DFT results

| compound | space group | functional | formation energy from the elements [eV per atom] |
|---|---|---|---|
| Al4CuAg2Ir | P3m1, trigonal | HSE06 | -0.33 |